According to r²SCAN, Rh-vacancy-assisted migration of Rh-site Ti in cubic Rh in Fm-3m (path: the lowest for long-range travel) has a migration barrier of 1.82 eV.
According to GGA-PBEsol, Ru on Al's site paired with one Al vacancy in RuAl in Pm-3m (remark: the same calculation in r2SCAN missed its lab check on diffusion in compounds; its lowest form is Ru vacancy plus 2 × Ru on Al's site; uses lower magnetic states in which it wasn't relaxed) has a migration barrier of 2.79 eV, an activation energy of diffusion, formation plus migration (stoichiometric crystal at 300 °C) of 5.74 eV and a saddle-point energy relative to the unreconstructed defect of 1.32 eV.
At the GGA-PBEsol level, In-vacancy-assisted migration of In-site Ga in zinc-blende InP (path: the lowest for long-range travel, charge -3) shows a migration barrier of 2.03 eV.
At the optB86b-vdW on r2SCAN geometries level, vacancy-mediated migration of Pt in cubic AlNi in Pm-3m (on the Al sublattice, in a pair with one Al vacancy) (remark: not checked against measurements; an upper bound; activation energies built on it missed their lab check) shows a migration barrier (in all three dimensions) of 2.12 eV and a top of the highest hop in which the guest moves (above the lowest guest-vacancy pair) of 1.09 eV.
According to RPBE, diffusion of the Ni self-interstitial along the (101) twin boundary in MnP-type NiSi (remark: not checked against measurements) has a migration barrier (along [010]) of 0.19 eV.
According to RPBE on r2SCAN geometries, Co hopping between interstitial positions in trigonal CW2 in P-31m (remark: not checked against measurements) has a migration barrier (in all three dimensions) of 1.96 eV and a solution energy at the highest saddle (against bulk Co) of 4.57 eV.
At the RPBE on r2SCAN geometries level, vacancy-mediated migration of Cu in hexagonal B2Zr in P6/mmm (on the Zr sublattice, in a pair with one Zr vacancy) (remark: not checked against measurements; an upper bound; activation energies built on it missed their lab check) shows a migration barrier (within the (001) plane) of 4.04 eV and a top of the highest hop in which the guest moves (above the lowest guest-vacancy pair) of 0.19 eV.
According to r²SCAN, diffusion of the Si vacancy along the coincidence interface of B20 CoSi(001) with Ru(0001) (5:15 surface cells in registry, relative rotation 11.6°, ruthenium strained by 2.5% and -1.4%) (remark: this method missed its lab check; an idealized interface; the host has moments that may be an artifact; not relaxed in its magnetic state; the interface was relaxed in a higher electronic state) has a migration barrier (along [100]) of 1.52 eV, a migration barrier (along [010]) of 1.52 eV, a migration barrier in the easiest direction minus the bulk's of 0.45 eV and a migration barrier in the easiest direction minus the bulk's, plus the segregation energy of -0.46 eV.
At the RPBE level, gold-on-aluminum-site plus aluminum monovacancy pair in monoclinic AlAu in P2_1/m (β = 92°) (remark: the same calculation in r2SCAN missed its lab check on diffusion in compounds; a lower path may exist) shows a migration barrier (across (100)) of 0.87 eV, an activation energy of diffusion, formation plus migration (across (100), stoichiometric crystal at 300 °C) of 2.51 eV, a migration barrier counted from the lowest metastable state on its path (across (100)) of 0.73 eV, a migration barrier (along b) of 0.57 eV, an activation energy of diffusion, formation plus migration (along b, stoichiometric crystal at 300 °C) of 2.21 eV and a migration barrier counted from the lowest metastable state on its path (along b) of 0.34 eV.
At the PBEsol on r2SCAN geometries level, vacancy-mediated migration of Al in hexagonal Si3Ti5 in P6_3/mcm (on the Ti sublattice, in a pair with one Ti vacancy) (remark: not checked against measurements; activation energies built on it missed their lab check) shows a migration barrier (along [001]) of 2.63 eV, a upper bound on the migration barrier (in all three dimensions) of 2.95 eV and a top of the highest hop in which the guest moves (above the lowest guest-vacancy pair) of 1.97 eV.
At the r²SCAN level, O hopping between interstitial positions in B1 CTa (path: the lowest for long-range travel) (remark: not checked against measurements) shows a migration barrier of 0.93 eV, a migration volume (positive if pressure raises the barrier) of -0.6 Å³, a slope of the migration barrier with tensile biaxial strain in the (001) plane of 22 meV/% and a slope of the migration barrier with tensile strain under uniaxial stress along [100] of 9 meV/%.
At the r²SCAN level, diffusion of the Al self-interstitial along the metastable form of the Σ5 (310)[001] symmetric tilt grain boundary in θ-CuAl2 (remark: not checked against measurements; metastable, as the host can rebuild around the defect; the defect's lowest form includes an antisite, and might come apart; a path might leave an antisite behind; may depend on the cell's width) shows a migration barrier (along [1-30]) of 0.91 eV, a migration barrier in the easiest direction minus the bulk's of -0.39 eV and a migration barrier in the easiest direction minus the bulk's, plus the segregation energy of -1.72 eV.
According to PBEsol on r2SCAN geometries, Sn hopping between interstitial positions in tetragonal Si2W in I4/mmm (remark: not checked against measurements; a lower, disordered structure isn't counted) has a migration barrier (within the (001) plane) of 2.36 eV and a upper bound on the migration barrier (in all three dimensions) of 3.76 eV.
According to optB86b-vdW on r2SCAN geometries, Co hopping between interstitial positions in tetragonal CNTi2 in I4_1/amd (ordered phase of the alloy) (remark: not checked against measurements) has a migration barrier (along [100]) of 0.81 eV, a migration barrier (in all three dimensions) of 1.17 eV and a solution energy at the highest saddle (against bulk Co) of 6.11 eV.
At the r²SCAN level, diffusion of the Si self-interstitial along the (103)[010] symmetric tilt grain boundary in C11b MoSi2 (remark: not checked against measurements) shows a migration barrier (along [010]) of 0.47 eV, a migration barrier (along [-301]) of 1.94 eV, a migration barrier in the easiest direction minus the bulk's of 0.05 eV and a migration barrier in the easiest direction minus the bulk's, plus the segregation energy of -0.74 eV.
According to RPBE, the Si atom adsorbed on the Si-terminated C40-NbSi2(10-11) surface (surface reconstructed within the as-cleaved cell, lowest-energy structure found) (remark: the same calculation in r2SCAN missed its lab check on pure metals' adatoms; a lower path may exist; this form of the face wouldn't be stable in equilibrium) has a migration barrier (across [010]) of 0.68 eV.